| Formula | Space group | System | Theory | Remark | Result |
|---|---|---|---|---|---|
| amorphous Ga-Zn-O with Ga:Zn = 1:2 | - | O atom (neighbours Ga at 1.83 Å (which has 4 O), Ga at 1.83 Å (4 O), Zn at 2.00 Å (5 O)), no defects, quench #4 | r²SCAN | not checked against measurements; a learned potential made the glass | initial-state O 1s core-level binding energy shift relative to the O average in the defect-free film -0.06 eV |
| α-phase Al$_2$O$_3$(0001) surface after hydroxylation, with an areal density of bridging OH of 15.3 nm⁻² | - | reaction O-H* + TiCl4 → O-TiCl3* + HCl (first ligand exchange), slab model with a 1.37 nm² lateral cell | HSE06-D3(BJ)//r2SCAN+rVV10 | r2SCAN+rVV10 missed its lab check on barriers; the path ends above the lowest product, and the step's own rise may be far lower | E$_a$,overall incl. desorption (largest energy increase from any state to a later one) 1.21 eV |
| amorphous In-Zn-O with In:Zn = 5:1 | - | Zn atom (bonded to 5 O; 3.66 Å from the defect) at interstitial H (charge -1; as H on metal; nearest metals In at 1.8 Å, In at 2.1 Å, In at 2.8 Å, In at 3.1 Å and In at 3.2 Å) | LAK on r2SCAN geometries | such values missed their lab check; a learned potential made the glass; usually not the lowest form at this charge; the sign means little, as η is near 1 | zinc-67 quadrupolar coupling C_Q 15.8 MHz |
| wurtzite GaN | P63mc | Cd on Ga's site next to In on Ga's site, charge +1, spin 1, about C1 symmetry, nucleus: Ga with 4 N at 1.93 to 1.96 Å, 1.96 Å from the atom with the most spin | r2SCAN on HSE06 geometries | - | C$_Q$(⁶⁹Ga) 10.6 MHz; net unpaired spin inside the atomic Voronoi polyhedron -0.002 electrons |
| Ta$_2$AlC | P6$_3$/mmc | migration of the Li interstitial | r²SCAN | - | local magnetic moment on Li in the most stable configuration 0 μB; relaxation volume Ω$_{rel}$ of the lowest-energy state 7.0 Å^3; closest Li-Al contact in the lowest-energy structure 2.18 Å; closest Li-Ta contact in the lowest-energy structure 2.81 Å |
| gas-phase ligand exchange TaH3Cp2 + AlCl3 → TaH2Cp2Cl + AlHCl2 | - | - | ωB97X-D3(BJ) | - | ΔS‡ (298 K, 1 bar, singlet path, vs. separated reactants) -175.7 J/(mol K); ΔZPE‡ (singlet, relative to separated reactants) 5.3 kJ mol⁻¹ |
| reactant complex of the gas-phase reaction MoH2Cp2 + Si(OH)(CH3)(OSiH3)2 → MoH(OSi(CH3)(OSiH3)2)Cp2 + H2 | - | singlet; second reactant: a molecular model of a silanol beside a methyl; surface modeled: a low-k organosilicate | r2SCAN-D4//ωB97X-D3(BJ) | not checked against measurements | relative enthalpy at 298 K (vs. separated reactants) -45.4 kJ mol⁻¹ |
| subsurface interstitial S under the Ni-terminated δ-Ni$_2$Si(100) surface | - | cell convention b < a < c, S, 1.9 nm⁻², most stable site located 2.15–4.3 Å under the surface | rev-vdW-DF2 | a host atom moved far off its site; metastable, as a structure with a displaced host atom lies over 1 eV lower | height h of S above the top atoms of the bare surface -4.77 Å; distance between S and the closest Ni atom 2.06 Å; Bader charge on S -0.68 e |
| shorted capacitor of polar (Pca21) Hf0.5Zr0.5O2 (001) on Ti-ended TiN(111) and under Mo(110) | - | 8 cation planes thick, ordered alloy, rock-salt TiN and bcc Mo strained to fit the film, abrupt single-domain model, polarization counted from cubic fluorite, polarized toward the top interface | r2SCAN+rVV10 | not checked against measurements | zero-field out-of-plane polarisation of the structure at the film centre, referenced to the cubic fluorite phase 60.1 μC/cm²; electric displacement D at the film center 61.6 μC/cm²; out-of-plane strain at the film centre with respect to bulk constrained to the same in-plane lattice -0.3 %; average out-of-plane polar displacement of cations relative to anions in the bulk 0.29 Å |
| HCOOH* → HCO* + OH* on CO-precovered Mo(110) (7.1 CO/nm²) | - | slab area 1.12 × 10⁻¹⁴ cm² per cell | RPBE//rev-vdW-DF2 | not checked against measurements; the layer rearranges into a higher form than its reference, and a lower one may exist | surface reaction energy ΔE, each adsorbate in its own cell -1.01 eV |
| (0001) GaN capped with Al$_2$O$_3$ | - | Ga atom (bonded to 4 N at 1.85 to 1.98 Å; 3.1 Å from the defect's centre; 4.2 Å into the GaN from the interface at the N face (000-1) of GaN) at a Ga vacancy (charge -2; spin moment 1 μB; 4.2 Å into the GaN from the interface at the N face (000-1) of GaN) in a stack | PBEsol ΔSCF on HSE06 geometries | atoms' shifts narrowly missed their lab check; one small model of the interface; the glass has partly ordered | initial-state part of the defect-induced Ga 2p BE shift (same atom, with vs. without the defect) -0.94 eV; ΔE$_B$^final(Ga 2p), screening term only, vs. the same atom without the defect -0.09 eV |
| La$_2$Si$_2$O$_7$ (amorphous) | - | reaction Si-O + HBr → Si-Br + H-O of one molecule with one Si-O bond, single Si–O bond (1.61 Å) selected for a low-lying transition state, with the Si under attack coordinated by 4 O and the leaving O coordinated by 1 Si + 2 La, angles to the bond 97° and 113°, product state | r2SCAN+rVV10 | a learned potential made the glass; other bonds change too; the molecule splits at another bond first; the attacked bond doesn't fully break | net charge on the attacked Si by Bader partitioning 3.20 e; Bader charge q(O) of the leaving atom -1.48 e; net atomic charge of the molecule's Br from Bader analysis -0.71 e; net atomic charge of the transferred H from Bader analysis 0.67 e |
| O vacancy near the amorphous La$_2$O$_3$/amorphous SiO$_2$ interface | - | a-La$_2$O$_3$ side, 0.8 Å from interface 2, local coordination 3 La + 1 Si | HSE06 | one site in one model; the defect moves or rebonds away from this site; this method missed its lab check | Fermi-contact term A$_{iso}$ for La-139, atom of highest spin density, q = +1 444.8 MHz |
| reaction Al(CH3)3* → Al(CH3)2* + CH3* on Al/Sc-terminated Al3Sc(111) precovered with 2.5 (MeCp) per nm² | - | slab area 2.03 × 10⁻¹⁴ cm² per cell | rev-vdW-DF2 | this method puts whole depositions too far uphill; the surface itself rearranges; may include a further rebuilding of the surface | surface reaction energy ΔE, each adsorbate in its own cell -0.05 eV |
| amorphous In-Ga oxide (In:Ga = 2:1) | - | O atom (bonded to 3 In and 1 Ga; to 2 In and 1 Ga without the defect; 3.69 Å from the defect) at interstitial H (charge +1; as a hydroxyl; nearest metals In at 2.6 Å, In at 2.8 Å, In at 2.8 Å, Ga at 3.3 Å and In at 3.6 Å) | HSE06 on r2SCAN geometries | such values missed their lab check; a learned potential made the glass | ¹⁷O quadrupolar coupling constant C_Q 3.01 MHz |
| the aqueous cleavage of the Si-O bond of Si(OSiH3)(OH)2-OH (a cluster model of SiO2) by OH⁻ | - | 3 further explicit waters, etchant at 1 mol/L, associative path | DLPNO-CCSD(T)/CBS//B3LYP-D4 plus ωB97M-V/SMD solvation | this method missed its lab check | relative Gibbs energy of the pre-reactive complex (25 °C, separated reactants as zero) -14.4 kJ mol⁻¹; ΔG‡(TS1) vs. separated reactants (Si–O formation, 25 °C) 39.3 kJ mol⁻¹; ΔG(separated reactants → intermediate adduct) at 25 °C 6.2 kJ mol⁻¹; free-energy change from the separated reactants to the second transition state (Si–O bond scission accompanied by hydrogen transfer) at 25 °C 42.3 kJ mol⁻¹; Gibbs free energy of the product complex relative to the separated reactants at 25 °C -14.9 kJ mol⁻¹ |